Q: What does EAM (force field) give for Al2Au3Cu2Pd2 [P3m1]?
A: The elastic tensor component C11 is 143.7 GPa, the elastic tensor component C12 is 99.91 GPa, the elastic tensor component C13 is 76.16 GPa, the elastic tensor component C33 is 175.6 GPa and the elastic tensor component C44 is -4.70 GPa.

Task: estimate the r2SCAN result for rock-salt VO [Fm-3m] (remark: not the ground state; doubtful: the cell is unstable against strain in DFT).
Answer: elastic tensor component C11 566.1 GPa, elastic tensor component C12 110.3 GPa and elastic tensor component C44 -98.86 GPa

When Pt (Fm-3m) is measured, the C11 is 346.7 GPa (fcc, 298 K), the C12 is 251 GPa (fcc) and the C44 is 76.5 GPa (single crystal, 300 K).
Q: What does GFN1-xTB (tight binding) give for Pt [Fm-3m]?
A: The elastic tensor component C11 is 196.6 GPa, the elastic tensor component C12 is 192.1 GPa and the elastic tensor component C44 is -23.39 GPa.

Task: estimate the PET-OMat-S (machine-learned potential) result for BiHgLi2 [F-43m] (remark: doubtful: the cell is unstable against strain in DFT).
Answer: elastic tensor component C11 22.52 GPa, elastic tensor component C12 40.22 GPa and elastic tensor component C44 -7.59 GPa

Q: What does PET-OMat-S (machine-learned potential) give for NSn3Tl [Pm-3m] (remark: doubtful: the cell is unstable against strain in DFT)?
A: The elastic tensor component C11 is 68.20 GPa, the elastic tensor component C12 is 49.81 GPa and the elastic tensor component C44 is -0.69 GPa.

Task: estimate the PBE+D3(BJ) result for C2SbV [R3m] (remark: doubtful: the cell is unstable against strain in DFT).
Answer: elastic tensor component C11 225.2 GPa, elastic tensor component C12 93.17 GPa, elastic tensor component C13 9.30 GPa, elastic tensor component C33 47.36 GPa and elastic tensor component C44 -15.42 GPa

Q: What does PBEsol give for CsScCl4 [R-3m]?
A: The elastic tensor component C11 is 33.16 GPa, the elastic tensor component C12 is 36.54 GPa, the elastic tensor component C13 is 21.43 GPa, the elastic tensor component C33 is 39.70 GPa and the elastic tensor component C44 is 18.22 GPa.

Q: What does MACE-MPA-0 (machine-learned potential) give for Se3SiZn [R3c]?
A: The elastic tensor component C11 is -4.46 GPa, the elastic tensor component C12 is 121.3 GPa, the elastic tensor component C13 is -1.67 GPa, the elastic tensor component C33 is 36.17 GPa and the elastic tensor component C44 is -16.47 GPa.

Task: estimate the MACE-MPA-0+D3(BJ) (machine-learned potential) result for PbHg2I6 [R3m].
Answer: elastic tensor component C11 17.62 GPa, elastic tensor component C12 27.89 GPa, elastic tensor component C13 7.89 GPa, elastic tensor component C33 20.21 GPa and elastic tensor component C44 3.51 GPa

Task: estimate the PBEsol result for S3W [P4/nmm] (remark: doubtful: it relaxed to a cell whose proportions differ from the given one's by over 8%).
Answer: elastic tensor component C11 98.09 GPa, elastic tensor component C12 58.90 GPa, elastic tensor component C13 10.72 GPa, elastic tensor component C33 17.05 GPa and elastic tensor component C44 -0.34 GPa

Q: What does PET-OMat-S (machine-learned potential) give for Al [Im-3m] (remark: doubtful: the cell is unstable against strain in DFT)?
A: The elastic tensor component C11 is 18.95 GPa, the elastic tensor component C12 is 89.48 GPa and the elastic tensor component C44 is 24.44 GPa.

Q: What does SevenNet-l3i5 (machine-learned potential) give for AgSe2Tl [I-4m2] (remark: doubtful: it relaxed to a cell whose proportions differ from the given one's by over 8%)?
A: The elastic tensor component C11 is 39.42 GPa, the elastic tensor component C12 is 37.72 GPa, the elastic tensor component C13 is 39.92 GPa, the elastic tensor component C33 is 51.69 GPa and the elastic tensor component C44 is -0.77 GPa.

Task: estimate the PET-OMat-S (machine-learned potential) result for Bi2LiPZn4 [P4/mmm].
Answer: elastic tensor component C11 32.85 GPa, elastic tensor component C12 26.92 GPa, elastic tensor component C13 17.63 GPa, elastic tensor component C33 69.62 GPa and elastic tensor component C44 -8.86 GPa

Task: estimate the PET-MAD-S 1.6 (machine-learned potential) result for BaHfS3 [P3m1].
Answer: elastic tensor component C11 71.21 GPa, elastic tensor component C12 88.57 GPa, elastic tensor component C13 49.07 GPa, elastic tensor component C33 78.72 GPa and elastic tensor component C44 37.39 GPa

Task: estimate the PET-OMAD-S (machine-learned potential) result for full-Heusler GeLiPd2.
Answer: elastic tensor component C11 131.3 GPa, elastic tensor component C12 135.1 GPa and elastic tensor component C44 71.01 GPa

Task: estimate the PET-OMat-S (machine-learned potential) result for SrCdP [P-6m2].
Answer: elastic tensor component C11 58.66 GPa, elastic tensor component C12 58.74 GPa, elastic tensor component C13 17.33 GPa, elastic tensor component C33 65.85 GPa and elastic tensor component C44 25.61 GPa

Task: estimate the PET-MAD-S 1.6 (machine-learned potential) result for Al3AsNSb [P3m1].
Answer: elastic tensor component C11 26.47 GPa, elastic tensor component C12 130.6 GPa, elastic tensor component C13 51.80 GPa, elastic tensor component C33 183.1 GPa and elastic tensor component C44 27.32 GPa

Task: estimate the MACE-MPA-0 (machine-learned potential) result for CrMnO3 [R-3].
Answer: elastic tensor component C11 103.2 GPa, elastic tensor component C12 299.3 GPa, elastic tensor component C13 101.6 GPa, elastic tensor component C33 227.5 GPa and elastic tensor component C44 -303.0 GPa

Q: What does PET-OMat-S (machine-learned potential) give for AgCuNiBi [F-43m]?
A: The elastic tensor component C11 is 92.11 GPa, the elastic tensor component C12 is 99.88 GPa and the elastic tensor component C44 is -0.23 GPa.

Q: What does SevenNet-0 (machine-learned potential) give for Pb2OTe [R-3m]?
A: The elastic tensor component C11 is 57.18 GPa, the elastic tensor component C12 is 72.42 GPa, the elastic tensor component C13 is 44.04 GPa, the elastic tensor component C33 is 74.09 GPa and the elastic tensor component C44 is 26.20 GPa.

Task: estimate the MACE-MPA-0 (machine-learned potential) result for PbHgS2 [R-3m].
Answer: elastic tensor component C11 59.54 GPa, elastic tensor component C12 74.70 GPa, elastic tensor component C13 48.78 GPa, elastic tensor component C33 82.94 GPa and elastic tensor component C44 -13.40 GPa

Q: What does PBEsol give for CoNi2Pd [F-43m] (remark: doubtful: the cell is unstable against strain in DFT)?
A: The elastic tensor component C11 is 172.6 GPa, the elastic tensor component C12 is 229.7 GPa and the elastic tensor component C44 is 115.7 GPa.

Q: What does PET-OMat-S (machine-learned potential) give for MnGa2Al [Fm-3m] (remark: not the ground state)?
A: The elastic tensor component C11 is -23.56 GPa, the elastic tensor component C12 is 78.27 GPa and the elastic tensor component C44 is -12.30 GPa.

Q: What does MACE-MPA-0 (machine-learned potential) give for Al4PbSi [R3m] (remark: doubtful: it relaxed to a cell whose proportions differ from the given one's by over 8%)?
A: The elastic tensor component C11 is 49.94 GPa, the elastic tensor component C12 is 51.04 GPa, the elastic tensor component C13 is 38.80 GPa, the elastic tensor component C33 is 52.18 GPa and the elastic tensor component C44 is 13.41 GPa.